First-principles data

Q: What does HSE06 on r²SCAN+rVV10 geometries give for Hf₀.₅Zr₀.₅O₂ in the tetragonal P42/nmc structure with Al replacing 18.8% of the cations, charge-balanced by vacancies on 4.69% of the O sites (σ = 0, single SQS configuration, Hf₁₃Zr₁₃Al₆O₆₁) (remark: not checked against measurements; the tetragonal cell is distorted, and is tetragonal only on average)?
A: The computed bandgap (counting any defect levels) is 5.39 eV.

Task: estimate the hybrid DFT (HSE06) result for gadolinium-doped wurtzite AlN (41.7% of cation sites) (σ = 0, single SQS configuration, Al₂₈Gd₂₀N₄₈) (remark: this method missed its lab check; 4f levels left out).
Answer: computed bandgap (counting any defect levels) 3.21 eV

Task: estimate the HSE06 on r²SCAN+rVV10 geometries result for polar orthorhombic (Pca21) Hf0.5Zr0.5O2 with Gd on 6.25% of the cation sites and compensating vacancies on 1.56% of the O sites ((001) film at -2% biaxial strain, one quasi-random Hf15Zr15Gd2O63 cell, uniform polarization reversal with the polar and spacer layers swapping roles) (remark: 4f levels left out).
Answer: computed bandgap (at the transition state) 5.14 eV

Task: estimate the DFT (r2SCAN) result for HfO₂ in the polar orthorhombic Pca2_1 structure with W replacing 12.5% of the cations and 6.25% of the cation sites left empty for charge compensation (σ = 0, single SQS configuration, Hf₂₆W₄O₆₄) (remark: not checked against measurements).
Answer: computed bandgap (counting any defect levels) 3.23 eV

Q: What does HSE06 on r²SCAN+rVV10 geometries give for polar orthorhombic (Pca21) ZrO2 with Ge on 6.25% of the cation sites ((111) film at -2% biaxial strain, one quasi-random Zr30Ge2O64 cell) (remark: not checked against measurements)?
A: The computed bandgap (counting any defect levels) is 5.44 eV.

Task: estimate the DD-PBE0 on r²SCAN+rVV10 geometries result for the perovskite phase of SrZrO₃ (orthorhombic Pnma film, (110) epitaxy, isotropic in-plane strain -2%) (remark: not checked against measurements).
Answer: computed bandgap 5.90 eV

Task: estimate the HSE06 on r²SCAN+rVV10 geometries result for La/Nb co-substituted Pca2₁ ZrO₂ (La on 6.25% of cation sites, Nb on 6.25% of cation sites) ((001) film, 0% biaxial strain, one Zr₂₈La₂Nb₂O₆₄ SQS) (remark: not checked against measurements).
Answer: computed bandgap (counting any defect levels) 4.63 eV

Q: What does hybrid DFT (HSE06) give for monoclinic (P21/c) HfO2 with Al on 3.12% of the cation sites and F on 1.56% of the anion sites (stress-free, one quasi-random Hf31AlO63F cell) (remark: not checked against measurements)?
A: The computed bandgap (counting any defect levels) is 5.75 eV.